First-principles data

Formula	Space group	System	Method	Remark	Result
amorphous indium gallium zinc oxide (In:Ga:Zn = 3:2:1 in atomic ratio) with interstitial oxygen	-	where the defect of charge 0 is a peroxide species, first O coordinated to Ga at 1.88 Å and In at 2.26 Å, second to In at 2.10 and 2.24 Å, EF at the bottom of the conduction band, with respect to 1/2 O2	DD-PBE0	a learned potential made the glass; not checked against measurements, and a related check on crystals missed; a single hole may be bound too weakly; one site in one model	formation energy in charge state -1 0.24 eV
clean (111) surface of aluminum	-	Si atom (bonded to 3 H and N) of intact adsorbed SiH3(NMe2), coverage = 0.91/nm2	r2SCAN ΔSCF on r2SCAN+rVV10 geometries	its lab check passed, but had no case like this	Si 2p3/2 core-level binding energy (CLBE, Fermi-level reference, aligned to one measured peak) 101.83 eV
interstitial hydrogen near the interface of an Al2O3 layer on As-terminated GaAs(001)	-	4.4 Å into the amorphous Al2O3 from interface 1, the upper As-terminated (001) face of GaAs against Al2O3, bonded to 1 O at charge +1, bonded to 1 Al at charge -1	DFT-HSE06	one site in one model; its depth differs with its charge	spin-only total magnetic moment of the supercell, charge state -1 0.00 Bohr magnetons; shortest bond length of the H atom, to Al, charge state -1 1.700 Å; IAO partial charge on H (charge state -1) -0.28 e
cubic Y2O3	Ia-3, cubic	point defect Fe(Y), 6-fold O-coordinated Y site, mean distance 2.28 Å, total magnetic moment 4 μB for q = +1 and 5 μB for q = 0	DFT-r2SCAN	such barriers missed their lab check, and real ones can be far lower	classical thermal barrier for electron capture from the 1D configuration-coordinate model, starting charge state +1 1.15 eV
ordered Ga0.75Al0.25P	P-43m, cubic	point defect Na(i), ordered structure, atoms exchanged with the bulk elements	rev-vdW-DF2 with HSE06 band edges	a lower state may be missing; not checked against measurements	formation energy (EF = Eg/2) 1.35 eV; favored charge state for the Fermi level at the gap center 1 e
tetragonal perovskite PbTiO3	-	point defect Cd(Pb), each chemical potential set to the energy per atom of the pure element	DFT-HSE06	not checked against measurements	formation energy (EF = Eg/2) 0.51 eV; favored charge state for the Fermi level at the gap center 0.00 e; formation energy at the VBM for charge state 0 0.51 eV
h-BN	P63/mmc, hexagonal	B(N)-C(N) associate, at the measured lattice, charge +3, atom: N with 4 B at 1.54 to 1.58 Å, 1.5 Å from the defect	PBEsol ΔSCF on r2SCAN geometries	such values missed their lab check	N 1s binding energy shift with respect to the pristine bulk 4.30 eV
hydroxylated α-Al2O3(0001), with 15.3 bridging OH per nm²	-	C atom (in C5O5W; bonded to O and W; C-O 1.15 Å, C-W 2.04 Å; one of 4 alike) of the adsorbed product of the step W(CO)6 → W(CO)5* + CO, coverage 0.73 per nm²	HSE06 ΔSCF on r2SCAN+rVV10 geometries	its lab check passed, but had no case like this; the product may have lower forms	BE(C 1s) relative to E_vac of the surface prior to adsorption (single-line experimental calibration) 291.60 eV
amorphous WSi2 with one added Pd atom	-	starting positions at the largest voids, after relaxation, mean over sites	RPBE on r2SCAN geometries	the same calculation in r2SCAN missed its lab check; a learned potential made the glass; other atoms move most in some hops; single hops understate the barrier to diffusion	migration barrier of the lowest-energy single hop, relative to its starting site 0.83 eV; saddle-point solution energy of the lowest-barrier hop vs. bulk Pd -0.15 eV
amorphous SiO2 with 4.1 × 10¹⁴ OH groups/cm²	-	reaction O-H* + O-Zr(NEt2)3* → (O)2Zr(NEt2)2* + HNEt2 (later ligand exchange; following O-H* + Zr(NEt2)4 → O-Zr(NEt2)3* + HNEt2; the grafted Zr is bonded to one O of the surface), in-plane supercell area of 1.45 nm²	HSE06-D3(BJ)//r2SCAN+rVV10 with a ωB97M-V cluster correction	not checked against measurements; may be largely strain; one patch of a glass that a learned potential made	reaction energy to the separated products -0.16 eV; ΔE to the adsorbed products (before desorption) -0.65 eV; desorption energy of the gas-phase product 0.50 eV
reaction MoO2(acac)2* → MoO(acac)2* + O* on Mo(110) precovered with 4.6 NH per nm²	-	1.75 nm² cell, acac: acetylacetonate	harmonic transition-state theory on rev-vdW-DF2	this method missed its lab check on clean surfaces' barriers; the barrier may be too high, as the path starts above the reactants' lowest state; the layer rearranges into a higher form than its reference, and a lower one may exist; may be too fast, as any rise to the separated fragments isn't counted	log10 of the rate constant of the forward reaction in s⁻¹ at 200 °C 7.2; log10 of the rate constant of the forward reaction in s⁻¹ at 300 °C 8.3; log10 of the rate constant of the forward reaction in s⁻¹ at 400 °C 9.1; common logarithm of the reaction probability per surface collision from the gas phase at 300 °C, layer blocking not included 0.0
gaseous Cr(C12H20N)2 (C12H20N has SMILES CC(C)(C)c1ccc(C(C)(C)C)[n-]1)	-	from the crystal with space group P-421c, 4 formula units per primitive cell	r2SCAN on an unrelaxed geometry taken from a crystal	-	ΔE(S = 1 → S = 2) 112 kJ/mol; ΔE(S = 1 → S = 0) 143 kJ/mol
a-In-Ga-O (cation ratio In:Ga = 2:1)	-	Ga atom (bonded to 5 O; 2.37 Å from the defect) at an O vacancy holding two H (charge +2; as one H on metal and a hydroxyl; the missing O was bonded to 1 In and 2 Ga; nearest metals Ga at 1.8 Å, Ga at 2.0 Å, In at 2.6 Å, In at 3.3 Å and In at 3.3 Å)	HSE06 on r2SCAN geometries	such values missed their lab check; a learned potential made the glass; includes a lasting rearrangement of the glass	⁷¹Ga NMR quadrupolar coupling parameter C_Q -21.3 MHz
Hf1 N1	Fm-3m, cubic	Fe impurity, chemical potentials bounded by the elemental phases or spontaneous vacancy formation, competing compounds not considered	PBEsol on r2SCAN geometries	not checked against measurements	equilibrium activation energy for diffusion by the interstitial mechanism, relative to its most stable site (Hf-rich limit) 4.46 eV; equilibrium activation energy for diffusion by the interstitial mechanism, relative to its most stable site (N-rich limit) 6.04 eV
amorphous 1:1:2 indium-gallium-zinc oxide	-	O atom (bonded to 3 In and 1 Zn; 3.49 Å from the defect) at an O vacancy (charge +2; the missing O was bonded to 1 In and 2 Ga; nearest metals Ga at 1.8 Å, In at 2.4 Å, Ga at 2.7 Å, Ga at 3.2 Å and In at 3.6 Å)	HSE06 on r2SCAN geometries	such values missed their lab check; a learned potential made the glass	C_Q(¹⁷O) 1.81 MHz
bare θ-TaN(0001), ending in Ta	-	ordered monolayer of the phosphonic acid C8H19O3P (R-PO(OH)2 → RPO3H* + ½ H2, R = octyl)	rev-vdW-DF2	not checked against measurements; the uncoated surface has a lower, rebuilt form; a small difference, which magnifies errors; at one density or more, a head's P has sunk onto the metal, so it's no plain phosphonate; at one density or more, a packing that reacted further is lower, so the layer may not last; at one density or more, a proton has passed between the heads, so the equation gives their average form	incremental reaction energy per added molecule (3.36 → 3.84 nm⁻², negative if exothermic) -7.0 eV; incremental reaction energy per added molecule (3.84 → 4.48 nm⁻², negative if exothermic) -2.3 eV